DFT results

With HISS, we obtain for Zn2NiCo3Sc6 in I4mm (remark: doubtful) a ΔH_mix relative to Sc3Co2Zn (P4/mmm) and Sc3Ni2Zn (P4/mmm) of -26.62 meV/atom.